{"formula": "theta-Al₂O₃", "case": "F-for-O substitution (F_O), charge 0, spin 1/2, on the O site with 3 Al at a mean 1.79 Å, about Cs symmetry, nucleus: Al with 6 O at 1.87 to 2.00 Å, 3.35 Å from the atom with the most spin, mean of 2 alike", "xc": "HSE06", "remark": "this charge is never the stable one; the isotropic part lacks core polarization", "isotropic ²⁷Al hyperfine coupling a [MHz]": 18.1, "axial ²⁷Al hyperfine coupling b (A∥ = a + 2b) [MHz]": 1.06}
{"formula": "Ni₂Al₃", "sg": "P3̄m1", "case": "Al lattice sites left vacant at random, 3.0 per 100 lattice sites, or 5% of the Al sites", "xc": "PBEsol", "density [g/cm³]": 4.82, "volume change from the perfect crystal with as many sites (uncertain by 0.5 points or more) [%]": -0.6}